Q: What does r2SCAN+rVV10 give for monoclinic KTa2Te4 (C2/m, #12)?
A: The bulk elastic modulus is 37 GPa.

Q: What does DFT-r2SCAN give for tetragonal Cu2HgSiS4 (I-42m, #121)?
A: The bulk elastic modulus is 81 GPa.

Task: estimate the r2SCAN+U result for α-CoV2O6 (C2/m).
Answer: bulk elastic modulus 60 GPa

Q: What does r2SCAN+U give for tetragonal Sr2FeAlO6 (P4/mmm, #123)?
A: The bulk elastic modulus is 162 GPa.

Task: estimate the DFT-r2SCAN result for ThSi2-type BaGe2.
Answer: bulk elastic modulus 44 GPa

Task: estimate the r2SCAN+U result for Na2MnO3 (C2/m).
Answer: bulk elastic modulus 114 GPa

Q: What does r2SCAN+U give for monoclinic Cu2CoSiO5 (C2/c, #15)?
A: The bulk elastic modulus is 94 GPa.

Task: estimate the r2SCAN+rVV10 result for orthorhombic Sr3Ir2Sn2 (Pbcm, #57).
Answer: bulk elastic modulus 64 GPa

Task: estimate the DFT-PBEsol result for La2ON (R-3m).
Answer: bulk elastic modulus 137 GPa

Q: What does r2SCAN+rVV10 give for ZnAs (Pbca)?
A: The bulk elastic modulus is 76 GPa.

Task: estimate the r2SCAN+rVV10 result for NaZn2AlS4 (I-42m).
Answer: bulk elastic modulus 65 GPa

Q: What does r2SCAN+D4 give for Cu3TaSe3S (R3m)?
A: The bulk elastic modulus is 42 GPa.

Q: What does DFT-r2SCAN give for Dy3CS2 (C2/m)?
A: The bulk elastic modulus is 109 GPa.

Q: What does r2SCAN+U give for monoclinic Mg2Ru3O8 (C2/m, #12)?
A: The bulk elastic modulus is 134 GPa.

Task: estimate the DFT-r2SCAN result for orthorhombic La2Au3In5 (Cmc2_1, #36).
Answer: bulk elastic modulus 78 GPa

Task: estimate the DFT-r2SCAN result for monoclinic Mn3OF5 (C2/m, #12).
Answer: bulk elastic modulus 100 GPa

Task: estimate the r2SCAN+rVV10 result for rhombohedral Sr2ZnAl (R3m, #160).
Answer: bulk elastic modulus 22 GPa

Task: estimate the DFT-r2SCAN result for hexagonal Zr5Sn3P (P6_3/mcm, #193).
Answer: bulk elastic modulus 117 GPa

Task: estimate the r2SCAN+rVV10 result for tetragonal HfSiS (P4/nmm, #129).
Answer: bulk elastic modulus 145 GPa

Task: estimate the r2SCAN+rVV10 result for Y2Ti3O9 (Pnma).
Answer: bulk elastic modulus 187 GPa

Task: estimate the DFT-r2SCAN result for monoclinic MnSbO4 (P2_1/c, #14).
Answer: bulk elastic modulus 209 GPa

Task: estimate the DFT-r2SCAN result for PtGeS (Pca21).
Answer: bulk elastic modulus 147 GPa

Q: What does r2SCAN+rVV10 give for tetragonal Al2GeS (I-42d, #122)?
A: The bulk elastic modulus is 71 GPa.

Task: estimate the DFT-r2SCAN result for orthorhombic La5Si2Te2 (Cmce, #64).
Answer: bulk elastic modulus 57 GPa